Calculations on LaTiPO [P4/nmm] with r²SCAN yield a field gradient Vzz (La) of 3.09 ×10²¹ V/m², a field gradient's asymmetry (La) of 0.00, a quadrupole coupling size (La) of 15.4 MHz, a highest NQR line (La) of 3.30 MHz, a field gradient Vzz (Ti) of 5.91 ×10²¹ V/m² and a field gradient's asymmetry (Ti) of 0.00.